Computed values

MEAM (force field) run on CoNi2Al3 (P4/mmm), (110) surface, 6.0 Å film finished: surface energy γ = 1.50 J/m^2
PBEsol run on SnGeSi (P-3m1) finished: DOS within ~0.4 eV of E_F = 0.093 states/eV per atom
r²SCAN run on Ir2TiWO8 (Immm), Vac(O)^{0} center (next to 2 Ir and 1 Ti), cell size N_atoms = 24 finished: DOS within ~0.4 eV of E_F = 0.307 states/eV per atom
optB88-vdW run on NiPdFeMn(110) slab (P4mm), t_film = 3.8 Å finished: WF = 4.52 eV